Calculations on a scandium–yttrium defect pair (Sc_Hf–Y_Hf) in monoclinic hafnium(IV) oxide (charge -1, spin 1/2, about C1 symmetry, nucleus: Hf with 7 O at 2.03 to 2.22 Å, 2.22 Å from the atom with the most spin) with r2SCAN on HSE06 geometries (remark: this charge is never the stable one) yield a spin-up minus spin-down electron count in the atom's Voronoi cell of -0.011 electrons.
Calculations on interstitial Au in 4H-SiC (P63mc) (4H polytype, charge +2, spin 1/2, about Cs symmetry, nucleus: Au with 4 C at 2.04 to 2.38 Å and 1 Si at 2.31 Å, part of the defect, 2.1 Å from the atom with the most spin) with DFT-HSE06 yield a spin-up minus spin-down electron count in the atom's Voronoi cell of 0.167 electrons, a Np↑ − Np↓ in the atom's PAW sphere of 0.086 electrons and a d-projected spin magnetization within the atom's PAW sphere of 0.074 electrons.
With DD-PBE0 on HSE06 geometries, we obtain for a boron–iron defect pair (B_Ga–Fe_Ga) in gallium mononitride (charge +1, spin 3, about C1 symmetry, nucleus: Fe with 4 N at 1.94 to 2.06 Å, part of the defect and with the most spin) (remark: a state with opposed spins is lower; not HSE06's ground state) a spin-up minus spin-down electron count in the atom's Voronoi cell of 4.080 electrons.
Calculations on a zirconium–hydrogen defect pair (Zr_Al–H_i) in alpha-aluminum(III) oxide (charge -2, spin 1, about C3 symmetry, nucleus: Zr with 1 H at 1.78 Å and 6 O at 2.15 to 2.26 Å, part of the defect and with the most spin) with PBEsol on HSE06 geometries (remark: not a gapped ground state in this method) yield a spin-up minus spin-down electron count in the atom's Voronoi cell of 1.063 electrons.